{"formula": "trigonal Fe1 O8 Rb1 S2", "sg": "P-3", "xc": "r²SCAN+U and HSE06", "frequency ω of the strongest infrared-active mode [1/cm]": 1030, "intensity of the strongest infrared line [km/mol]": 5768, "infrared intensity sum [km/mol]": 9979, "highest polar longitudinal optical phonon frequency [1/cm]": 1275}
{"formula": "SiTeS", "sg": "P21/c", "xc": "r²SCAN+rVV10 and r²SCAN", "frequency ω of the strongest infrared-active mode [1/cm]": 427, "intensity of the strongest infrared line [km/mol]": 394, "infrared intensity sum [km/mol]": 964, "highest polar longitudinal optical phonon frequency [1/cm]": 573}
{"formula": "Y2ScSbO7", "sg": "Imma", "xc": "r2SCAN", "frequency ω of the strongest infrared-active mode [1/cm]": 394, "intensity of the strongest infrared line [km/mol]": 1437, "infrared intensity sum [km/mol]": 9961, "highest polar longitudinal optical phonon frequency [1/cm]": 795}
{"formula": "triclinic F10 H1 P1 Pb2", "sg": "P-1", "xc": "r²SCAN+rVV10 and r²SCAN", "frequency ω of the strongest infrared-active mode [1/cm]": 1472, "intensity of the strongest infrared line [km/mol]": 3959, "infrared intensity sum [km/mol]": 9088, "highest polar longitudinal optical phonon frequency [1/cm]": 1625}